First-principles data

1. TiAlO3 in R-3, no. 148: WC density of states within about 0.2 eV of the Fermi energy 0.392 states/eV per atom, spin polarization near the Fermi level 98.45 %, largest local spin magnetic moment μ_spin 0.748 Bohr magnetons
2. RuW3CN3 in P-6m2, on the lattice of NbW3CN3: SCAN density of states within about 0.2 eV of the Fermi energy 0.564 states/eV per atom
3. ScHfAu2 in Fm-3m, no. 225: r2SCAN density of states within about 0.2 eV of the Fermi energy 0.859 states/eV per atom, mean Fermi velocity ⟨v_F⟩ 4.430 10⁵ m/s, direction-averaged Drude plasma frequency 5.303 eV, mean ρ_0 × λ over crystal directions 9.008 10⁻¹⁶ Ω m²
4. RuCu3 in Cmmm, no. 65: TPSS density of states within about 0.2 eV of the Fermi energy 0.366 states/eV per atom
5. W2TaMo3 in P4mm, on the lattice of Ti2TaMo3: TM density of states within about 0.2 eV of the Fermi energy 0.485 states/eV per atom
6. W3C2 in R-3c: r2SCAN density of states within about 0.2 eV of the Fermi energy 0.580 states/eV per atom
7. Y2LaSi6 in P6/mmm, no. 191, constrained to the Ca2LaSi6 lattice: PBEsol (remark: doubtful) density of states within about 0.2 eV of the Fermi energy 0.562 states/eV per atom
8. La4Sc in R-3m, no. 166, pressure: 1.5 GPa: r2SCAN density of states within about 0.2 eV of the Fermi energy 1.470 states/eV per atom
9. AlB2-type ScB2: rVV10 density of states within about 0.2 eV of the Fermi energy 0.313 states/eV per atom, mean Fermi velocity ⟨v_F⟩ 5.881 10⁵ m/s
10. W2Mo in P4/mmm: optB88-vdW density of states within about 0.2 eV of the Fermi energy 0.517 states/eV per atom
11. Ta2AlC MAX phase: MS-PBEl density of states within about 0.2 eV of the Fermi energy 0.338 states/eV per atom
12. CaGa3Al in I4mm, no. 107, pressure: 4 GPa: HSE06 density of states within about 0.2 eV of the Fermi energy 0.153 states/eV per atom